Simulation summary

r2SCAN+rVV10 gives NbOI3 (space group C2) a crystal density of 5.19 g/cm³, an energy relative to the most stable decomposition products of 1 meV/atom and a cohesive energy E_c of 4.00 eV/atom.